We ran DFT-r2SCAN on Al4PtSr (Cmcm, orthorhombic) and found that its volume is 19.8 Å³/atom. When KGa2PaBr8 (P2/m) is calculated with r2SCAN+rVV10, the volume is 36.8 Å³/atom. When Hf2ZnAl (Amm2) is calculated with DFT-r2SCAN, the volume is 18.5 Å³/atom. We ran r2SCAN+U on CrAlLa2O6 (C2/m, monoclinic) and found that its volume is 11.3 Å³/atom. When Sc4Y2Ge3O2 (I4/mmm, tetragonal) is calculated with DFT-r2SCAN, the volume is 18.9 Å³/atom. We ran r2SCAN+rVV10 on Zn2HgBr6 (C2/c, monoclinic) and found that its volume is 29.6 Å³/atom. We ran r2SCAN+rVV10 on CuCeRbSe3 (Cmcm, orthorhombic) and found that its volume is 27.5 Å³/atom. We ran r2SCAN+rVV10 on UPbAgS4 (Imma, orthorhombic) and found that its volume is 24.1 Å³/atom.